PBEsol gives a neutral Ge-on-N antisite (site 3 of 4) in ZnGa4GeN6 (Cm) (36-atom cell) a calculated HOMO-LUMO gap of 0.000 eV.
rVV10 predicts that I substituting for At (site 3 of 3) in TaAt4 (C2/m) (1 in 24) has a calculated HOMO-LUMO gap of 0.185 eV.
r2SCANh predicts that a neutral vacancy on the aluminum sublattice (site 1 of 2) in AlB2N3 (Pm, no. 6) (48-atom cell) has a calculated HOMO-LUMO gap of 1.913 eV, a total spin magnetic moment of the cell of 3 Bohr magnetons and a max. atomic spin moment m_s of 0.611 Bohr magnetons.
r2SCAN predicts that a nickel substitutional on gallium in AgCd2GaS4 (Pmn21, no. 31) (1 in 4) has a calculated HOMO-LUMO gap of 0.455 eV.
PBEsol gives an aluminum substitutional on germanium (site 3 of 3) in SnGe5Te6 (Pm, no. 6) (1 in 10) a calculated HOMO-LUMO gap of 0.000 eV.
HSE06 predicts that a neutral vacancy on the indium sublattice in Mg2InVO6 (R3, no. 146) (40-atom cell) has a calculated HOMO-LUMO gap of 1.863 eV, a total spin magnetic moment of the cell of 3 Bohr magnetons and a max. atomic spin moment m_s of 0.631 Bohr magnetons.
mBEEF predicts that ordered HgS0.25Se0.25Te0.5 (I-42m, no. 121) has a calculated HOMO-LUMO gap of 0.000 eV.
PBEsol predicts that a neutral vacancy on the tellurium sublattice (site 2 of 2) in Ge3SSeTe (P1, no. 1) (36-atom cell) has a calculated HOMO-LUMO gap of 0.129 eV.
LDA gives a neutral arsenic-on-indium antisite in ordered In0.25Ga0.5Al0.25As (Pmm2, no. 25) (32-atom cell) a calculated HOMO-LUMO gap of 0.000 eV.
PBEsol gives Zn substituting for Co in CoOsF6 (R-3) (1 in 4) a calculated HOMO-LUMO gap of 0.000 eV.
LDA gives a neutral vacancy on the oxygen sublattice (next to 1 Os) in Ca2OsInO6 (P21/c, no. 14) (40-atom cell) (remark: not the ground state) a calculated HOMO-LUMO gap of 0.000 eV.
DSH predicts that a neutral vacancy on the iodine sublattice (site 2 of 2) in AgI (P63mc, no. 186) (32-atom cell) has a calculated HOMO-LUMO gap of 0.000 eV.